Computed values

Calculations on the reaction Zn-O + HF → Zn-F + H-O of one molecule with one Zn-O bond in vitreous ZnSnO₃ (at one 2 Å bond picked for a low transition state and for a low product, with the attacked Zn bonded to 4 O, and the leaving O to 1 Zn and 2 Sn at angles of 102° and 117° to the bond, in the product) with r²SCAN+rVV10 (remark: a learned potential made the glass; other bonds change too; the molecule falls apart with no barrier; the attacked bond doesn't fully break) yield a net atomic charge on the attacked Zn (Bader) of 1.37 e, a Bader charge of the leaving oxygen of -1.29 e, a net atomic charge of the molecule's F from Bader analysis of -0.79 e and a Bader charge q(H) of the transferred atom of 0.64 e.